Calculations on In substituting for Ca in double perovskite Ca<sub>2</sub>CoTeO<sub>6</sub> (1 in 8) with DFT-HSE06 (remark: doubtful: the moment doesn't fit the electron count, so bands are partly filled on this k-mesh) yield a computed largest gap near E<sub>F</sub> of 2.504 eV, a computed HOMO-LUMO gap of 0.000 eV, a net spin magnetisation per cell of 11.25 Bohr magnetons and a maximum local spin moment of 2.681 Bohr magnetons.